DFT-PBEsol predicts that randomly placed Ru atoms on Ti sites in TiSi2 (Fddd) (6.2 per 100 lattice sites, or 19% of the Ti sites) has a shortest Ru–Ru distance of 3.15 Å, a minimum interatomic distance r_min for Ru-Ti pairs of 3.06 Å, a minimum interatomic distance r_min for Ru-Si pairs of 2.44 Å, a shortest Ti–Ti distance of 3.10 Å, a minimum interatomic distance r_min for Ti-Si pairs of 2.48 Å and a shortest Si–Si distance of 2.44 Å. DFT-PBEsol predicts that randomly placed Ru atoms on Ni sites in NiAl (Pm-3m) (11.8 per 100 lattice sites, or 24% of the Ni sites) has a shortest Ru–Ru distance of 2.92 Å, a minimum interatomic distance r_min for Ru-Ni pairs of 2.81 Å, a minimum interatomic distance r_min for Ru-Al pairs of 2.47 Å, a shortest Ni–Ni distance of 2.80 Å, a minimum interatomic distance r_min for Ni-Al pairs of 2.43 Å and a shortest Al–Al distance of 2.78 Å.